DFT results

clean Ru(101̄0), recoil ejection of Ru from the surface, one trajectory, outermost Ru atom holding 8 Ru-Ru bonds to the surface given 17.2 eV at 50° from the outward surface normal, random unshadowed azimuth, cell area 0.92 nm², T = 0 K by r²SCAN molecular dynamics => net upward shift of the ruthenium atom 132.71 fs into the trajectory 3.52 Å, net upward shift of the ruthenium atom 177.47 fs into the trajectory 4.02 Å, net upward shift of the ruthenium atom 234.12 fs into the trajectory 4.50 Å